DFT results

Calculations on PbBi2TeSe3 (P21/m, #11) with r²SCAN+rVV10 yield a net magnetic moment of 0.00 μB/atom.
With DFT (r2SCAN), we obtain for the (021) facet of Er3GaS6 (Cmc21, #36) a surface energy of 0.63 J/m2.
With r²SCAN+rVV10, we obtain for the (001) facet of LiGa2AsSe2 (I-4m2, #119) a surface energy of 0.55 J/m2.
With DFT (r2SCAN), we obtain for the (21-31) facet of MnCo3Si4 (R3, #146) a surface energy of 2.18 J/m2.
Calculations on PtGaO4 (Cmmm, #65) with DFT (r2SCAN) yield a formation energy of -1.13 eV/atom.
Calculations on YO (yttrium monoxide) (R-3m, #166) with DFT (r2SCAN) yield an elongation of the equilibrium shape of 1.31, a flatness of the equilibrium shape of 1, a share of the equilibrium shape on its main form of face of 56 %, a mean surface energy of the equilibrium shape of 0.973 J/m², a formation energy of a 5 nm particle of -2.995 eV per atom and a sphericity of the equilibrium shape of 0.92.
With DFT (r2SCAN), we obtain for Pt9Cu3B5 (P-62m, #189) a density of 15.89 g/cm³, an energy above competing phases of 10 meV/atom, a cohesive energy of 5.76 eV/atom and a states at Fermi level of 0.20 per eV per atom.
Calculations on the (101) facet of L10 NiPt (P4/mmm, #123) with DFT (r2SCAN) (remark: on (101), S next to Ni, H to Ni and Pt) yield an energy of H2S's fragments side by side in r2SCAN of -1.60 eV.
With r²SCAN+rVV10, we obtain for Ho4OsGe (Pnma) a density of 10.65 g/cm³, an energy above competing phases of 26 meV/atom and a states at Fermi level of 0.57 per eV per atom.
With DFT (r2SCAN), we obtain for Hf3Se2 (P-3m1, #164) (remark: the magnetic order is undecided) a largest atomic moment of 0.11 μB, a magnetisation of 0.06 T and a size of the spin polarisation at Fermi level of 17 %.
With r²SCANh, we obtain for Cd15Be8RuO24 (P1) a formation energy of -1.69 eV/atom.
With DFT (r2SCAN), we obtain for the (12-1) facet of NpRuGa2 (P21/m, #11) a surface energy of 1.27 J/m2.
With rev-vdW-DF2, we obtain for Nb3TeI3Cl4 (P3m1) a density of 5.06 g/cm³ and an energy above competing phases of 42 meV/atom.
Calculations on ZrCoP (Pnma, #62) with DFT (r2SCAN) yield a volume of 13.8 Å³/atom.
Calculations on MnFe4Ga (P3m1) with DFT (r2SCAN) yield an energy above competing phases of 49 meV/atom and a states at Fermi level of 0.64 per eV per atom.
Calculations on Rb3YO3 (C2/m) with DD-r²SCANH with spin-orbit coupling yield a theoretical band gap of 5.19 eV.
With DFT (r2SCAN), we obtain for ScVB4 (P6/mmm) a bulk modulus of 240 GPa.
Calculations on AgMg2InTe4 (I-42m) with DD-r²SCANH with spin-orbit coupling yield an excess of the least direct gap over the band gap by DD-r2SCANH of 0.00 eV.
With hybrid DFT (HSE06), we obtain for Cd4Zn11TiSe16 (I-42m, #121) a theoretical band gap of 0.97 eV.
Calculations on NdCo9Ga4 (I4/mcm, #140) with DFT (r2SCAN) yield a volume of 13.4 Å³/atom.
With DFT (r2SCAN), we obtain for the (110) facet of Sc3CdN (Pm-3m, #221) a surface energy of 1.85 J/m2.
With r²SCAN+rVV10, we obtain for MgHg4In2Te8 (I-4m2, #119) a shear modulus of 14 GPa and a Young's modulus of 36 GPa.
With band alignment (HSE06, as a correction to r²SCAN+rVV10), we obtain for the (001) facet of Ba2CaTi3O9 (P4/mmm, #123) (remark: from the mean of two faces 3.3 eV apart; about 1.8 eV more on a face of like energy; the crystal distorts in a learned potential) a margin for making oxygen at pH 7 by HSE06 of -0.07 eV.
Calculations on Ca4Al6O13 (tetracalcium trialuminate) (I-43m, #217) with TASK yield a theoretical excess of the least direct gap over the band gap in TASK of 0.02 eV.